Hg2SiSeS3 (P1, triclinic); PBEsol+D3(BJ); mean electron mass: 0.19 electron masses
CaAg4P2 (Cmmm, orthorhombic), under biaxial strain of -1.6% in the (001) plane; vdW-DF-C09; volume: 17.8 Å³ per atom
In3GaAsSb3 (Pm, monoclinic); DFT (PBEsol); elastic Debye temperature: 211.6 K
ordered Zr1.75Ti0.25N (Imm2, orthorhombic); DFT (r2SCAN); mean distance from Ti to its 3 nearest neighbours: 2.141 Å